Calculations on Ge2SbS2I3 (No. 63) (under 1 GPa pressure) with rev-vdW-DF2 yield an electron band mass of 0.21 m₀. With DFT-PBEsol, we obtain for MnFeSi (P63/mmc) an average DOS within approximately ±0.2 eV of the Fermi level of 0.719 states/eV per atom, an electron spin polarization in an energy window around EF of -8.73 % and a maximum local spin moment of 2.010 μ_B. With GLLB-SC, we obtain for Hf2TiS6 (P-3m1) a theoretical minimum direct energy gap of 1.051 eV. Calculations on 2H-barium manganite (No. 194) with DFT-PBEsol yield a formation enthalpy of -2.38 eV atom⁻¹. With DFT (LDA), we obtain for Al4CuRu (No. 65) (-1% (100) biaxial strain) a unit-cell parameter a of 4.442 Å, a b lattice parameter of 8.235 Å, a length of lattice vector c of 4.419 Å, a calculated density of 5.601 g/cm3, an avg. NN distance rNN of 2.560 Å and a minimum first-shell distance around Cu of 2.559 Å. Calculations on SnTiSi2O8 (No. 143) with DFT-PBEsol yield a unit-cell parameter a of 5.308 Å, a length of lattice vector c of 9.424 Å, a calculated density of 2.533 g/cm3, an avg. NN distance rNN of 1.703 Å, a minimum first-shell distance around O of 1.613 Å and a d_max from O to its first coordination shell of 1.939 Å. With MACE-MPA-0 (machine-learned potential), we obtain for VOS (No. 31) (remark: doubtful: it relaxed to a cell whose proportions differ from the given one's by over 8%) an average volume per atom of 15.3 A^3/atom. With SevenNet-0 (machine-learned potential), we obtain for AlGaIn2Sb4 (No. 156) a polycrystalline shear modulus in the Voigt-Reuss-Hill approximation of 13.20 GPa, a Young's modulus (Voigt–Reuss–Hill average) of 35.66 GPa, an elastic tensor component C11 of 56.61 GPa, an elastic tensor component C12 of 31.90 GPa, an elastic tensor component C13 of 29.43 GPa and an elastic tensor component C33 of 63.55 GPa. Calculations on W6Nb (No. 69) (under uniaxial strain of -1% in the [100] direction) with PET-MAD-S 1.6 (machine-learned potential) yield an average volume per atom of 16.2 A^3/atom. With PBE+U, we obtain for CuV6NaO12 (No. 3) a magnetization M of 0.40 μB per atom. Calculations on silicon-XII with PW91 yield an energy with respect to the hexagonal diamond structure of 156.2 meV per atom. With AM05, we obtain for a sheet of RuMnCl6 (remark: doubtful) an EA of 5.66 eV. With revPBE, we obtain for NbTi2N3 (No. 12) a theoretical band gap Eg of 0.00 eV. Calculations on Ru2PtAgAl (I4mm) (+1.5% uniaxial strain along [110]) with DFT-PBEsol yield an average volume per atom of 14.4 A^3/atom. With DFT-PBEsol, we obtain for Zn2Mg2S3Se (No. 156) (+1.6% (0001) biaxial strain) a softest optical mode frequency at q = 0 (negative if unstable) of 53.71 1/cm, an orientationally averaged electronic relative permittivity εr,∞ of 5.295 and a direction-averaged n(0) of 2.301. With rev-vdW-DF2, we obtain for Zn2SeTe (C2/m) an average volume per atom of 23.9 A^3/atom. With DFT (r2SCAN), we obtain for SnGeCO (No. 156) a unit-cell parameter a of 3.684 Å, a length of lattice vector c of 5.245 Å, a calculated density of 5.908 g/cm3 and an avg. NN distance rNN of 2.100 Å. With DFT-PBEsol, we obtain for ErNbO4 (erbium niobate) (No. 119) (-1% (001) biaxial strain) an electron spin polarization in an energy window around EF of -100 %, a maximum local spin moment of 2.854 μ_B, a strain energy Es of 2.289 meV per atom and a mean in-plane stress σ∥ (positive = tensile) of -2.620 GPa. With DFT (LDA), we obtain for Zr4LiN4Cl4 (No. 166) (+1.5% (0001) biaxial strain) a theoretical band gap Eg of 0.00 eV. With DFT-PBEsol, we obtain for pyrite-type magnesium ditelluride ((111) plane strained biaxially by +3%, remaining dimensions unchanged) a softest optical mode frequency at q = 0 (negative if unstable) of 52.37 1/cm. With DFT-PBEsol, we obtain for CSn2SiO8 (No. 156) a formation enthalpy of -1.45 eV atom⁻¹. With DFT-PBEsol, we obtain for NbTaLi2O6 (No. 5) (-1% (100) biaxial strain) (remark: doubtful) a directionally averaged hole effective mass (harmonic mean) of 1.405 m₀. With DFT-PBEsol, we obtain for TaW6 (Fmmm) an average DOS within approximately ±0.2 eV of the Fermi level of 0.394 states/eV per atom. With DFT-PBEsol, we obtain for Ga2Ca (No. 166) a N(EF) of 0.654 states/eV per atom.